DFT results

Crystal & Case & Functional & Remark & Mean energy of the minority-spin Nb d level in the conduction band (above the valence band edge) [eV] & Bottom of the minority-spin Nb d level in the conduction band (above the valence band edge) [eV] & Top of the minority-spin Nb d level in the conduction band (above the valence band edge) [eV] & Filling fraction of the minority-spin Nb d level resonant with the conduction band [%] & Share on Nb of the minority-spin Nb d level in the conduction band [%] \\
\hline
SnO2 (P42/mnm) with Nb on 6.25% of the Sn sites (1.7×10²¹ cm⁻³) & periodic array of neutral dopants, at the undoped r2SCAN lattice, no spin-orbit coupling & r²SCAN & not checked against measurements; dopant states pin the Fermi level, so the carrier count is an estimate & 4.30 & 3.97 & 4.79 & 0.0 & 65 \\
Nb-doped SnO$_{2}$ (P42/mnm, 3.12% of Sn sites substituted, 8.6×10²⁰ cm⁻³) & periodic neutral impurities, r2SCAN lattice of the undoped host, spin-orbit coupling neglected & LAK on r2SCAN geometries & not checked against measurements; dopant states pin the Fermi level, so the carrier count is an estimate & 4.76 & 4.50 & 5.10 & 0.0 & 60 \\